otherwise hydrogen-covered silicon (110) surface, reaction Si3H8(g) → Si2H5* + SiH3* (dissociative adsorption) at two bonded surface atoms (bare Si and bare Si), 1.25 nm² slab cell by rev-vdW-DF2//r2SCAN+rVV10 (remark: r2SCAN+rVV10 missed its lab check on barriers; a lower path may exist) => activation barrier from the adsorbed state 0.44 eV, apparent barrier referenced to separated reactants -0.16 eV, reverse activation energy 2.19 eV, E_a,overall (largest energy increase from any state to a later one) 0.44 eV
amorphous multicomponent oxide with In, Ga and Zn cations in a mole ratio of 10:1:1, O atom (bonded to 3 In and 1 Zn; 3.45 Å from the defect) at an O vacancy (charge 0; the missing O was bonded to 4 In; nearest metals In at 1.7 Å, In at 2.3 Å, In at 2.6 Å, In at 2.7 Å and Ga at 3.4 Å) by HSE06 on r2SCAN geometries (remark: such values missed their lab check; a learned potential made the glass; it may ionize in a larger cell) => ¹⁷O NMR quadrupolar coupling parameter C_Q 3.91 MHz
single Mo adatom at a square-microfacet (A-type) step on the Cu(111) surface by transition-state theory on PBEsol with r2SCAN+rVV10's prefactor (remark: the same calculation in r2SCAN+rVV10 missed its lab check on barriers; the adatom is metastable, as it's lower once it enters or rearranges the surface; only a scale, as the barrier is under 3 kT) => intralayer hop rate per path on the terrace, 25 °C 1.5e+11 s⁻¹, intralayer hop rate per path on the terrace, 100 °C 2.3e+11 s⁻¹, intralayer hop rate per path on the terrace, 250 °C 3.6e+11 s⁻¹, intralayer hop rate per path on the terrace, 400 °C 4.5e+11 s⁻¹
gas-phase electron-impact dissociative ionization Nb(SH)₂ + e⁻ → SH⁺ + Nb(SH) + 2e⁻ by PBE0-D3(BJ)//ωB97X-D3(BJ) (remark: not checked against measurements) => E_th (thermochemical, 0 K) 13.99 eV
the aqueous cleavage of the Si-Si bond of Si(OH)-Si at a corner of a ten-atom cage cut from silicon and capped with H, as on a (111) face (a cluster model of silicon) by water, 3 further explicit waters, in pure water, associative path by ωB97M-V/SMD//B3LYP-D4 (remark: this method missed its lab check; the change with temperature is unreliable) => Gibbs free energy of activation ΔG‡ at 80 °C for the greatest climb from the reactants or any previously reached minimum 111.9 kJ mol⁻¹, common logarithm of the transition-state theory (TST) rate per bond per second in pure water at 80 °C -3.7, Gibbs free energy of activation ΔG‡ at 160 °C for the greatest climb from the reactants or any previously reached minimum 125.9 kJ mol⁻¹, common logarithm of the transition-state theory (TST) rate per bond per second in pure water at 160 °C -2.2
substitutional defect Ru_Mo in an unsupported 2H-MoS₂ sheet one monolayer thick by hybrid DFT (HSE06) (remark: a hybrid suits the metal reservoir poorly; not checked against measurements) => formation energy of the neutral defect relative to bulk hcp Ru and bulk bcc Mo 2.83 eV
low-cristobalite SiO₂(101) with 4.9 single silanol groups per square nanometre, reaction O-SiH3* + O3 → O-SiH2(OOOH)* (oxidant's insertion; following O-H* + SiH3(NiPr2) → O-SiH3* + HNiPr2; the grafted Si is bonded to one O of the surface), 1.63 nm² slab cell by transition-state theory on r2SCAN+rVV10 (remark: not checked against measurements; one determinant describes ozone poorly) => log10 of the reaction rate per free site in s⁻¹ from the gas at 1 Torr and 100 °C 2.9, log10 of the reaction rate per free site in s⁻¹ from the gas at 1 Torr and 200 °C 2.8, log10 of the reaction rate per free site in s⁻¹ from the gas at 1 Torr and 300 °C 2.8, log10 of the reaction rate per free site in s⁻¹ from the gas at 1 Torr and 400 °C 2.8, log10 of the surface reaction rate constant in s⁻¹, starting from the adsorbed state, at 100 °C 9.3, log10 of the surface reaction rate constant in s⁻¹, starting from the adsorbed state, at 200 °C 9.8
electron-induced dipolar dissociation of gaseous WF₂Cl into F⁻ and WFCl⁺ by CCSD(T)//ωB97X-D3(BJ) (remark: not checked against measurements) => E_th (thermochemical, 0 K) 10.39 eV
the aqueous conversion of [MoO2(C6H5O7)(OH)]²⁻ (distorted octahedral, singlet, ligand bound by 1 alcohol O and 2 carboxyl O, protonated at carboxyl O) to [MoO2(C6H5O7)(OH)(H2O)]²⁻ (octahedral, singlet, ligand bound by 1 alcohol O and 1 carboxyl O, protonated at carboxyl O), balanced by liquid water; ligand, in any protonation state: citrate by PBE0-D3(BJ)/SMD//B3LYP-D4 with no outer waters (remark: not checked against measurements) => Gibbs energy change under standard-state conditions at 25 °C 34.9 kJ mol⁻¹
aqueous oxidation of the Si-H bond of Si(OSiH3)2(SiH3)-H (a cluster model of silicon's native oxide) by H2O2, stepwise oxidation mechanism, 3 additional explicit waters, etchant concentration 1 mol/L by B3LYP-D4/C-PCM (remark: this method missed its lab check) => free energy rise between the two structures that determine the ωB97M-V barrier (25 °C) 101.4 kJ mol⁻¹
one HF molecule on free-standing graphene with a divacancy by RPBE-D3(0) on r2SCAN+rVV10 geometries (remark: r2SCAN+rVV10 missed its lab check on the few such cases measured; the molecule can also react with the sheet) => energy of physisorption (negative if energetically favourable) -0.174 eV
Al(C2H5)Cp adsorbed on Al/Ni-terminated NiAl(110) by rev-vdW-DF2 => adsorbate net charge from Bader charge analysis 0.43 e, change in work function due to adsorption of one adsorbate per 0.94 nm² -0.49 eV, highest harmonic vibrational frequency of the adsorbate 3128 cm⁻¹